Q: What does LAK give for MgZnSe2 [Cm]?
A: The m_e* is 0.20 m_e.

Q: What does DFT (PBEsol) give for cubic SrTiO3 [Pm-3m] (+0.75% biaxial strain in the (111) plane)?
A: The E_strained − E_unstrained is 1.391 meV atom⁻¹ and the half-trace of the in-plane stress tensor (compression negative) is 2.752 GPa.

Q: What does PET-MAD-S 1.6 (machine-learned potential) give for LiCuCl2 [P4/mmm]?
A: The ΔH_f is -1.25 eV per atom.

Task: estimate the DFT (PBEsol) result for Cd3Pb3S5Se [P3m1].
Answer: calculated minimum direct energy gap 0.943 eV

Q: What does DFT (LDA) give for a free-standing 2D crystal of MoS2 (molybdenum(IV) sulfide) (uniaxial Δa/a_0 = +1% at fixed transverse dimensions, with a the shortest lattice vector) (remark: without LO-TO splitting)?
A: The highest Γ-point phonon frequency is 476 cm-1.

Q: What does DFT (PBEsol) give for Au2GaAl3 [Pmmm] (external pressure of 3 GPa) (remark: doubtful: it relaxed to a cell whose proportions differ from the given one's by over 8%)?
A: The mean atomic volume is 18.3 Å^3/atom.

Q: What does rev-vdW-DF2 give for Pb2Si3Ge5 [I-4m2]?
A: The mean atomic volume is 26.2 Å^3/atom.

Q: What does HSE06@PBE give for AlBN2 [P3m1]?
A: The calculated minimum direct energy gap is 6.150 eV.

Q: What does PBE+rVV10L give for Li3TaO4 (lithium orthotantalate) [I4/mmm] (remark: doubtful: it includes the strain energy of another functional's geometry)?
A: The ΔH_f is -2.50 eV per atom.

Task: estimate the PBE+U result for Rb3Mn8O17 [Cm].
Answer: largest local magnetic moment (spin contribution) 3.500 μB

Task: estimate the PET-OMat-S (machine-learned potential) result for PdAuSn8 [C222].
Answer: ΔH_f -0.17 eV per atom

Q: What does GFN1-xTB (tight binding) give for Ga6N5P [Cm]?
A: The polycrystalline shear modulus in the Voigt-Reuss-Hill approximation is 44.91 GPa, the E_VRH is 114.8 GPa, the Poisson's ratio (Hill) is 0.278, the empirical Vickers hardness estimate is 6.781 GPa, the polycrystalline longitudinal elastic wave velocity v_l is 5.438 km s⁻¹ and the speed of sound (shear waves, polycrystal) is 3.015 km s⁻¹.

Q: What does PBE+D3(BJ) give for TlGaS2 (thallium gallium sulfide) [P-6m2]?
A: The mean atomic volume is 24.5 Å^3/atom.

Q: What does DFT (PBEsol) give for α-Si3N4 [P31c] (-0.5% biaxial strain in the (11-20) plane)?
A: The E_strained − E_unstrained is 0.807 meV atom⁻¹ and the half-trace of the in-plane stress tensor (compression negative) is -2.301 GPa.

Task: estimate the GW (G0W0 from PBE) result for MgBeO2 [P3m1] (uniaxial strain ε = +1.5% along [1-100]).
Answer: calculated minimum direct energy gap 6.948 eV

Task: estimate the SevenNet-l3i5 (machine-learned potential) result for tetragonal NbRu.
Answer: ΔE relative to the CsCl-type structure -3.85 meV atom⁻¹

Q: What does DFT (PBEsol) give for CrFe4B2Si [I4/mcm] (at 10 GPa)?
A: The D(E) averaged from about 0.4 eV below to about 0.4 eV above E_F is 0.977 states/eV per atom, the spin polarization near the Fermi level is -12.94 % and the largest local magnetic moment (spin contribution) is 1.061 μB.

Task: estimate the DFT (PBEsol) result for WO3 [P4/nmm] (+2.25% uniaxial strain along [001]) (remark: without LO-TO splitting).
Answer: highest Γ-point phonon frequency 1039 cm-1

Q: What does WC give for NbTaV2Si4 [Pmmm] (external pressure of 8 GPa)?
A: The D(E) averaged from about 0.2 eV below to about 0.2 eV above E_F is 0.579 states/eV per atom.

Task: estimate the DFT (PBE) result for Mg3Zn5O8 [Pm] (+0.75% shear deformation between [001] and [010]).
Answer: mean nearest-neighbour distance 1.992 Å, distance from oxygen to the closest atom in its first coordination shell 1.981 Å and maximum distance from O to its first-shell neighbors 2.022 Å

Q: What does MACE-MPA-0 (machine-learned potential) give for Li2NbOsO6 [R3]?
A: The mean atomic volume is 10.8 Å^3/atom.

Q: What does HSE03 give for half-Heusler yttrium platinum bismuthide (uniaxial strain ε = +0.8% along [001])?
A: The calculated VBM–CBM gap is 0.00 eV.

Task: estimate the SevenNet-0+D3(BJ) (machine-learned potential) result for Mo2SSe3 [P3m1].
Answer: mean atomic volume 19.4 Å^3/atom

Task: estimate the PBE+U result for K5Fe2VO6 [I-42d].
Answer: cell length a 8.660 Å and c-axis length 14.26 Å